Computed values

Calculations on carbon at the arsenic position (C_As) in indium arsenide (defect charge of -1) with GGA-PBEsol yield an interatomic separation r(C-In) for the 4 In atoms closest to C of 2.26 angstrom. Calculations on Si on Ni's site at the antiphase boundary on (112) in NiAl (space group Pm-3m) (with a shift of 1/2[11-1]) with RPBE on r2SCAN geometries (remark: not checked against measurements; may be too low, as whole planes slid) yield an E_seg at the site nearest the fault plane, negative for binding of -1.090 eV. With transition-state theory on r2SCAN+rVV10, we obtain for the reaction MoCl5 → MoCl4* + Cl* at a full inhibitor layer of pivalic acid (bound by tBuCOOH → C5H9O2* + ½ H2; 3.9 per nm²) on bare (100) face of TiN (surface cell area 1.78 nm², p = 10 Pa) (remark: not checked against measurements; a product has no bond to the surface, and might desorb; an unconfirmed saddle; each molecule is taken to wait as the bound ion; the adsorbed precursor is ionized, so this holds only at about one per cell; the product can fall back, so it assumes a further step that takes 1 s; the reference layer relaxed to a lower form; with estimated vibrations) a log10 of the net turnover frequency in s⁻¹ at 250 °C, neglecting competing reactions of -3.5, a log10 of the net turnover frequency in s⁻¹ at 400 °C, neglecting competing reactions of -2.1 and a log10 of the net turnover frequency in s⁻¹ at 550 °C, neglecting competing reactions of -3.9. Calculations on a Ga atom (neighbours O at 1.82, 1.82 and 1.85 Å; nearest metal Ga at 2.90 Å; 2.4 Å from the defect) at an O vacancy holding one H (charge 0; as H on metal; the missing O was bonded to 1 In, 1 Ga and 1 Zn; nearest metals Zn at 1.7 Å, In at 2.0 Å, Ga at 2.4 Å, Ga at 3.4 Å and Ga at 3.6 Å) in a-InGaZnO4 (cooling rate 3 K/ps) with HSE06 on r2SCAN geometries (remark: a learned potential made the glass; this form is never the stable one in HSE06) yield an atomic s spin population ρ_s in the PAW sphere of 0.040 electrons, a p-orbital spin population in the atom's PAW sphere of 0.065 electrons and a d-orbital spin population in the atom's PAW sphere of 0.019 electrons. With RPBE//r2SCAN+rVV10, we obtain for the ligand transfer F* + Al(CH3)3 → CH3* + AlF(CH3)2, which hands CH3 to a top Al atom (originally bonded to 3 O and 3 F) on fluorinated α-Al2O3(0001), with 15.3 F per nm² (1.37 nm² cell) (remark: not checked against measurements) an initial-state adsorption energy E_ads (negative values indicate binding) of 0.23 eV and an overall reaction energy for the lowest-energy surface structure found, separated reactants to separated products of 0.97 eV. With DD-PBE0 on HSE06 geometries, we obtain for chlorine at the oxygen position (Cl_O) in monoclinic zirconium dioxide (charge 0, spin 1/2, on the O site with 3 Zr at a mean 2.09 Å, about C1 symmetry, nucleus: Zr with 6 O at 2.10 to 2.27 Å and 1 Cl at 2.44 Å, with the most spin) (remark: hardly checked against measurements for such a metal; much of the isotropic part may be the PAW potential's error; the isotropic part is numerically unsure by about 3 MHz; the orbital term is left out, and may be large; the isotropic part lacks core polarization) an a_iso(⁹¹Zr) of 66.2 MHz. Calculations on CH3CO(ads) → CH3C(ads) + O(ads) on the Ni(111) surface with rev-vdW-DF2 yield a stretched C-O bond length in the TS geometry (bond breaking) of 1.78 angstrom, a magnitude of the imaginary vibrational wavenumber at the saddle point, slab kept rigid of 514 1/cm, a net QTAIM charge on the adsorbate in the transition state of -0.83 e and a ΔE_ZPE‡ for the forward reaction of -0.04 eV. With PBE0-D3(BJ)/SMD//B3LYP-D4 with 12 explicit outer waters, we obtain for the aqueous equilibrium [Sc(H2O)7]³⁺ + NH3 ⇌ [Sc(NH3)(H2O)7]³⁺ (remark: the same calculation in ωB97M-V/SMD missed its lab check; the method's mean absolute error on like measurements is 2.2 log units) a log10 of the association constant at 25 °C of -0.2. Calculations on the reaction Ru(Me-amd)2(CO)2* + H* → Ru(Me-amd)(CO)2* + HMe-amd* on Ru/Si-terminated CsCl-type RuSi(110) (HMe-amd: N,N'-dimethylacetamidine, Me-amd: N,N'-dimethylacetamidinate) with harmonic transition-state theory on rev-vdW-DF2 (remark: this method missed its lab check on barriers; the saddle is only one stage's, and another may be higher; DFT didn't follow the whole path) yield a log10 of the forward rate coefficient in s⁻¹ per surface site at 200 °C, for unit coverages of the reactants of 7.5, a log10 of the forward rate coefficient in s⁻¹ per surface site at 300 °C, for unit coverages of the reactants of 8.3, a log10 of the forward rate coefficient in s⁻¹ per surface site at 400 °C, for unit coverages of the reactants of 8.8 and a log10 of the site-normalized backward rate constant in s⁻¹ at unit coverages, 300 °C of -9.9. Calculations on Ni on Hf's site in monoclinic HfO2 (space group P21/c) (charge -2, spin 1, about C1 symmetry, nucleus: O with 3 Hf at 2.10 to 2.19 Å and 1 Ni at 2.20 Å, 2.2 Å from the atom with the most spin) with HSE yield a p-orbital spin population in the atom's PAW sphere of 0.021 electrons. With rev-vdW-DF2 with HSE06 band edges, we obtain for iron at the cadmium position (Fe_Cd) in wurtzite cadmium selenide (space group #186) (each chemical potential set to the energy per atom of the pure element) (remark: not checked against measurements) a ΔH_f (E_F = E_VBM + E_g/2) of 1.14 eV and an equilibrium charge state for a mid-gap Fermi level of 1 e. Calculations on Be-alloyed rock-salt MgO containing 4 Be in place of Mg per 16 formula units ((001) epilayer with -2% biaxial strain, single SQS realization, P1 symmetry, pseudocubic lattice constants a ≤ b) with GGA-PBEsol (remark: the same calculation in PBEsol on the r2SCAN+rVV10 structure missed its lab check) yield an ion-clamped dielectric constant in the a direction of 3.17, an ε_∞ along b of 3.18 and an optical permittivity ε_∞ along c of 3.21. Calculations on the reaction [C5H7O2]* + Hf(OiPr)4 → OiPr* + [C5H7O2]Hf(OiPr)3 (Hf(OiPr)4 = tetraisopropoxohafnium) at a full inhibitor layer of acetylacetone (enol) (bound by Hacac + NH2* → C5H7O2* + NH3; 3.4 per nm²), less one molecule per cell, on amorphous Si3N4 with 4.3 NH2 and 4.3 NH per nm² (1.16 nm² cell) with HSE06-D3(BJ)//r2SCAN+rVV10 (remark: not checked against measurements; crowded by its periodic images; its edge-sharing tetrahedra may be unusually reactive; one patch of a glass that a learned potential made; the slab has a lower form) yield an activation energy from the adsorbed state of 3.22 eV. With ωB97M-V//ωB97X-D3(BJ), we obtain for the gas-phase dissociation CuCp(PF3)⁺ → Cu(PF3) + Cp⁺ (remark: not checked against measurements) a dissociation energy D_0 of 4.36 eV. With r2SCAN on HSE06 geometries, we obtain for the fluorine–fluorine complex (F_i–F_O) in bixbyite indium(III) oxide (charge +1, spin 1/2, about C1 symmetry, nucleus: O with 4 In at 2.21 to 2.26 Å and 1 O at 2.46 Å, 2.46 Å from the atom with the most spin) a C_Q(¹⁷O) of -6.05 MHz and a ∫(ρ↑ − ρ↓) dV over the atom's Voronoi cell of 0.330 electrons. Calculations on atomic Cl adsorbed on Al-terminated RuAl(100) precovered with 5.6 CH3 per nm² (1.07 nm² cell) with rev-vdW-DF2 yield a minimum adsorbate–surface Cl–Al distance of 2.43 angstrom. Calculations on a C atom (in CO; bonded to O, and to Ni of the surface) of reacted Cr(CO)6 (split into C5CrO5 (on Ni and Si) and CO (on Ni)) on pristine NiSi(010) in the Pnma setting with b as the smallest lattice parameter (adsorption density 0.89 nm⁻²) with PBEsol ΔSCF on r2SCAN+rVV10 geometries (remark: not checked against measurements; the thin slab distorts; the surface is metastable, as it has a lower form; other products may be lower) yield a carbon 1s binding energy plus the work function of the adsorbate-free surface, relative to the 1s binding energy of carbon bonded to oxygen and chromium in Cr(CO)6 vapor of -2.65 eV. Calculations on gaseous ZrF4(PMe3) (name: tetrafluoro(trimethylphosphine)zirconium) with B2GP-PLYP-D3(BJ)//ωB97X-D3(BJ) (remark: not checked against measurements) yield a VIE of 9.80 eV and an ionization energy (adiabatic) of 8.43 eV. With HSE06 on r2SCAN geometries, we obtain for an In atom (bonded to 6 O at 2.09 to 2.24 Å) in amorphous InGaZnO_x (In/Ga/Zn molar ratio 5/1/3) (sample 3, generated by quenching, no defect introduced) (remark: such values missed their lab check, which had only other elements; a learned potential made the glass) a ¹¹⁵In quadrupolar coupling constant C_Q of 149 MHz. With GGA-PBEsol, we obtain for W at the Σ3 (112)[1-10] symmetric tilt grain boundary of bcc Mo (area per solute atom of 0.73 nm²) (remark: only its sign in r2SCAN was checked against measurements) a Rice-Wang change in work of separation per solute atom, solute at its most stable site on either fracture surface (negative if embrittling) of 0.01 eV. With LAK on r2SCAN geometries, we obtain for InAs (F-43m) with Te on 6.25% of the As sites (1.1×10²¹ cm⁻³) (periodic array of neutral dopants, at the undoped r2SCAN+rVV10 lattice, no spin-orbit coupling) (remark: not checked against measurements) a band velocity at the Fermi surface normalized to the undoped band's (corrected for the dopant array's band folding) of 1, a spectral weight of the unfolded band at the Fermi surface of 97 %, a Te character of the band at the Fermi surface of 2.8 % and a replaced-atom character of the undoped band at the Fermi surface of 2.9 %. With RPBE, we obtain for interstitial H in hcp Co (space group P63/mmc) (in the lowest form on its migration path) (remark: a rival form or path lies close; this method missed its lab check) a lowest eigenvalue of the elastic dipole tensor (positive for lattice expansion) of 1.6 eV, a median of the three elastic dipole tensor eigenvalues (positive when the crystal tends to expand) of 2.8 eV and a largest eigenvalue of the defect force-dipole tensor (positive when the defect expands the lattice) of 2.8 eV. Calculations on HCO(ads) → CH(ads) + O(ads) on the Ru(0001) surface with RPBE//rev-vdW-DF2 (remark: not checked against measurements) yield a reaction energy at infinite separation of the adsorbed species of -1.19 eV. Calculations on a vacancy of N in free-standing monolayer ZrNCl (β) with r2SCAN+rVV10 (remark: a further charge may be stable) yield a thermodynamically stable charge state with the Fermi level at mid-gap of 1 e.